First-principles data

optB88-vdW gives ScGeS in P4/nmm a formation energy of -1.33 eV per atom.

BLYP gives tetragonal ordered ZnS0.8Se0.2 in I-4, tetragonal (remark: doubtful: it includes the strain energy of another functional's geometry) a formation energy of -0.82 eV per atom.

DFT-PBEsol gives tetragonal K2AlGaTe4 in I-42m, tetragonal a formation energy of -0.71 eV per atom.

DFT (r2SCAN) predicts that ZrTiNi in P4/nmm has a formation energy of -0.25 eV per atom.